DFT results

rutile GeO₂, complex formed by F at the O position and N at the O position by r2SCAN meta-GGA (remark: F_O–N_O(+4) may not be converged) -> (+4/+1) defect level above the top of the valence band -0.91 eV
Cu3Au-type Pd₃Sn, (100) facet, top layer 2 Pd, then PdSn by r2SCAN meta-GGA -> electron work function 4.9 eV
triclinic Ga₇AlO₁₂ (P1̄), O interstitial by HSE06 hybrid DFT -> (+2/+1) defect level above the top of the valence band 0.61 eV, (+2/+1) defect level below the bottom of the conduction band 3.77 eV, (+1/0) defect level above the top of the valence band 0.95 eV, (+1/0) defect level below the bottom of the conduction band 3.43 eV, (0/−2) defect level above the top of the valence band 3.35 eV, (0/−2) defect level below the bottom of the conduction band 1.03 eV
orthorhombic Au₂O(SeO₃)₂ (Pba2), Li interstitial by HSE06 hybrid DFT (remark: further charges may be stable) -> (+1/0) defect level above the top of the valence band 2.40 eV, (+1/0) defect level below the bottom of the conduction band 0.59 eV